| Compound | Space group | System | Theory | Ionization potential [eV] |
|---|---|---|---|---|
| tricadmium silicate (Cd3SiO5) | P4/nmm | (001) facet, top layer half a layer of Cd, then O, from the bulk band edges | r²SCAN | 4.95 |
| CuGaSeS | I212121 | (101) surface, ending in Cu over S, from the bulk band edges | HSE06 | 5.73 |
| K2Co(HPO3)2·2H2O | C2/m | (20-1) facet, top layer K, then O, from the bulk band edges | HSE06 | 4.38 |
| SrIr2P2 | P3_221 | (0001) facet, top layer Ir, then P, from the bulk band edges | HSE06 | 4.35 |
| BiAs3S6 | P21/m | (10-1) surface, ending in As over S, from the bulk band edges | HSE06 | 5.43 |
| ordered InAs0.75P0.25 | Pmm2 | (010) facet, top layer InAs, then InP, from the bulk band edges | HSE06 | 5.27 |
| sodium yttrium borohydride (NaY(BH4)4) | C222_1 | (110) facet, top layer Na, then 3 H, from the bulk band edges | HSE06 | 8.67 |
| Cu2CdGeTeSe3 | Cm | (20-1) facet, top layer Se, then 2 Cu, from the bulk band edges | r2SCAN+rVV10 | 5.46 |
| AgNb2PS10 | C2/c | (110) surface, ending in S over AgS3, P, Ag and S, from the bulk band edges | HSE06 | 5.91 |
| Ba2Mn2As2O | C2/m | (111) facet, top layer Mn, then Ba, from the bulk band edges | r²SCAN | 3.35 |
| Gd2GeO5 | P2_1/c | (001) facet, top layer O (out of GdO), then Gd, Ge, half a layer of O, O, O, Gd (out of GdO), GdO, O, O, Gd, Ge, 4 O, Ge, Gd, O, O, GdO and GdO, from the bulk band edges | HSE06 | 8.38 |
| SrC2-II | C2/c | (11-1) surface, ending in Sr over C, from the bulk band edges | HSE06 | 4.47 |
| ordered BeGeAs0.5P1.5 | C2 | (11-1) facet, top layer As, then BeGe, from the bulk band edges | r²SCAN | 5.33 |
| Ba2Zn2B6O13 | P-1 | (001) facet, top layer Zn, then 2 O, from the bulk band edges | HSE06 | 7.17 |
| inverse trirutile V2WO6 | - | (001) facet, top layer VO2, then WO2, from the bulk band edges | HSE06 | 4.79 |
| BiAlF6 | R-3 | (11-20) facet, top layer F, then 2 F, from the bulk band edges | HSE06 | 9.82 |
| K3LiSi4 | Pnma | (001) surface, ending in 2 K over KSi, from the bulk band edges | r²SCAN | 2.51 |
| Sr2GeF8 | C2/m | (20-1) surface, ending in F over F and Sr, from the bulk band edges | r²SCAN | 9.66 |
| NiGeO3 | R-3 | (01-12) surface, ending in O over O and NiGe, from the bulk band edges | r2SCAN+U | 7.12 |
| GaGeAsS | P3m1 | (0001) facet, top layer As, then Ge, from the bulk band edges | HSE06 | 5.53 |
| pyrite-type OsS2 | Pa-3 | (111) surface, ending in 3 S over S, from the bulk band edges | HSE06 | 6.74 |
| Sc7Cl12 | R3 | (10-10) surface, ending in Cl over Cl, Cl (out of ScCl), Sc, Cl, Sc, Cl, Cl, Sc and Sc, from the bulk band edges | HSE06 | 4.62 |
| α-NbO2 | I41/a | (100) surface, ending in O over O and Nb, from the bulk band edges | HSE06 | 5.04 |
| La3VO5(OH)3 | P2_1/m | (121) facet, top layer H (out of VO2H), then O (out of O2H), OH (out of O2H), 4 O, VO2 (out of VO2H) and 3 La, from the bulk band edges | HSE06 | 4.79 |
| Sr(H2PO2)2 | C2/c | (110) surface, ending in H over half a plane of O and P, from the bulk band edges | HSE06 | 7.72 |
| ordered Rb0.5Li0.5Br | Cmcm | (130) facet, top layer Li, then Rb, from the bulk band edges | r2SCAN+rVV10 | 6.12 |
| Ag2InAlSe4 | I-4 | (110) surface, ending in AgAlSe2 over Se, from the bulk band edges | r2SCAN+rVV10 | 5.88 |
| Zn2SeS | P3m1 | (10-10) surface, ending in ZnSe over ZnS, from the bulk band edges | HSE06 | 6.45 |
| Ga4As3P | P-43m | (110) surface, ending in Ga2AsP over Ga2As2, from the bulk band edges | r²SCAN | 5.20 |
| BaRuO4F | P-1 | (010) facet, top layer O, then O, from the bulk band edges | r²SCAN | 6.13 |
| La2Si2O7 | C2/m | (010) surface, ending in La over 2 O, from the bulk band edges | HSE06 | 5.69 |
| Ba2GeTe2Se2 | P2_1/m | (001) facet, top layer Ba, then Te, from the bulk band edges | r2SCAN+rVV10 | 3.79 |